mBEEF predicts that Ba2CuFeO3S (P4/nmm) (-2.4% biaxial strain in the (100) plane) has a density of states within about 0.4 eV of the Fermi energy of 0.151 states/eV per atom, a near-EF spin polarization of -30.21 % and a maximum local spin moment of 4.013 Bohr magnetons.
DFT (r2SCAN) predicts that Sc2HfZr3Zn6 (I4mm) (-1% biaxial strain in the (001) plane) has a density of states within about 0.4 eV of the Fermi energy of 0.663 states/eV per atom, an elastic strain energy of 0.670 meV/atom and an average in-plane stress (tensile positive) of -0.727 GPa.
r2SCAN+rVV10 predicts that Pd3PtNi6 (Pm, #6) (Pm order with 54% unlike pairs) has a density of states within about 0.4 eV of the Fermi energy of 0.892 states/eV per atom, a near-EF spin polarization of -65.30 % and a maximum local spin moment of 1.011 Bohr magnetons.
DFT (r2SCAN) gives C4N5S3 (P-1, #2) (at 1 GPa) a density of states within about 0.4 eV of the Fermi energy of 0.171 states/eV per atom.
SG4 gives TiAu4 (Pnma, #62) (+0.75% biaxial strain in the (001) plane) a density of states within about 0.4 eV of the Fermi energy of 0.455 states/eV per atom.
DFT (LDA) gives SrIrRhO6 (P-31m) a density of states within about 0.4 eV of the Fermi energy of 0.771 states/eV per atom, a near-EF spin polarization of 2.77 % and a maximum local spin moment of 0.356 Bohr magnetons.
TM gives Ti3N2O (C2/m) (on the lattice of Ti3C2O) a density of states within about 0.4 eV of the Fermi energy of 0.464 states/eV per atom.
DFT (r2SCAN) predicts that In2SnSe (Pmn21) (remark: doubtful) has a density of states within about 0.4 eV of the Fermi energy of 0.122 states/eV per atom.
DFT-PBEsol gives Cd4Zn3S2Se5 (R3m, #160) a density of states within about 0.4 eV of the Fermi energy of 0.264 states/eV per atom.
HLE17 gives Nb3PtS6Se2 (P3m1, #156) a density of states within about 0.4 eV of the Fermi energy of 0.490 states/eV per atom.
DFT-PBEsol predicts that MoFeGa (Imm2, #44) (spins 120° spiral) has a density of states within about 0.4 eV of the Fermi energy of 0.732 states/eV per atom, a maximum local spin moment of 0.000 Bohr magnetons and a total energy with respect to the ferromagnetically initialised state of -0.002 meV per Fe atom.
hybrid DFT (HSE06) predicts that Fe2InSi (P4/mmm) (spins alternating (100) planes) has a density of states within about 0.4 eV of the Fermi energy of 0.323 states/eV per atom and a maximum local spin moment of 2.092 Bohr magnetons.
DFT-PBEsol predicts that Hf3NbO8 (P-4m2, #115) (-0.75% biaxial strain in the (001) plane) (remark: doubtful: the average over energy may be far from the value at the Fermi level itself, and can even change the other way) has a density of states within about 0.4 eV of the Fermi energy of 0.301 states/eV per atom.
mBEEF predicts that CrTe2 (C2/m) (spins up-up-down) has a density of states within about 0.4 eV of the Fermi energy of 0.519 states/eV per atom, a near-EF spin polarization of 9.10 % and a maximum local spin moment of 3.103 Bohr magnetons.
DFT-PBEsol predicts that MnPtTe (R3m, #160) (-0.5% uniaxial strain along [1-100]) has a density of states within about 0.4 eV of the Fermi energy of 0.323 states/eV per atom, a maximum local spin moment of 4.039 Bohr magnetons, an elastic strain energy of 0.062 meV/atom and a uniaxial stress (+ tensile, − compressive) of -0.212 GPa.
hybrid DFT (HSE06) predicts that Ba3Ta2CrO9 (P-3m1) (-1% uniaxial strain along [0001]) has a density of states within about 0.4 eV of the Fermi energy of 0.106 states/eV per atom, a near-EF spin polarization of -89.76 % and a maximum local spin moment of 2.444 Bohr magnetons.